First-principles data

With DD-PBE0 on HSE06 geometries, we obtain for substitutional germanium neighboring carbon at an interstitial site in Si-I (charge +1, spin 1/2, about Cs symmetry, nucleus: Si with 4 Si at 2.34 to 2.36 Å, 3.31 Å from the atom with the most spin, mean of 2 alike) (remark: sensitive to the k-mesh; rough, as it's sensitive to the k-mesh; the isotropic part lacks core polarization) an isotropic ²⁹Si hyperfine coupling a of -22.7 MHz and an axial ²⁹Si hyperfine coupling b (A∥ = a + 2b) of -5.20 MHz.